r2SCAN, with independent particles gives orthorhombic Ti3GeO8 (C222) (gap: own) a highest principal long-wave refractive index of 2.35 and an energy of the single oscillator that stands for its dispersion of 6.0 eV.

HSE06, on the structure from r2SCAN+rVV10 predicts that rhombohedral As2TeSe2 (R-3m) has an electronic permittivity in HSE06 of 34.19.